{"formula": "IrPtGeSi", "sg": "No. 31", "case": "(100) face, 3.6 Å film", "xc": "DFT (PBEsol)", "DOS near EF (about ±0.2 eV) [states/eV per atom]": 0.463}
{"formula": "NbSiC2", "sg": "No. 160", "case": "(11-20) face, 4.8 Å film", "xc": "DFT (PBE)", "DOS near EF (about ±0.2 eV) [states/eV per atom]": 0.257}
{"formula": "gold (Au)", "sg": "No. 139", "xc": "DFT-LDA", "DOS near EF (about ±0.2 eV) [states/eV per atom]": 0.279, "average Fermi velocity [10⁵ m/s]": 13.92}
{"formula": "NbV", "sg": "Cmmm", "case": "(100) surface, 8.0 Å film", "xc": "DFT (PBE)", "DOS near EF (about ±0.2 eV) [states/eV per atom]": 1.286}
{"formula": "niobium mononitride (NbN)", "case": "(11-20) thin film, about 9 Å thick", "xc": "DFT (PBE)", "DOS near EF (about ±0.2 eV) [states/eV per atom]": 0.536}
{"formula": "TaVH", "sg": "No. 8", "case": "(010) face, 8.1 Å film", "xc": "DFT (PBE)", "DOS near EF (about ±0.2 eV) [states/eV per atom]": 0.844}
{"formula": "AgCu", "sg": "No. 129", "case": "(110) face, 5.9 Å film", "xc": "DFT-LDA", "remark": "doubtful: the k-mesh, or the interpolation on it, may be too coarse", "DOS near EF (about ±0.2 eV) [states/eV per atom]": 0.411}
{"formula": "Ru2Rh", "sg": "No. 15", "case": "(001) face, 6.4 Å film", "xc": "DFT-LDA", "DOS near EF (about ±0.2 eV) [states/eV per atom]": 1.436}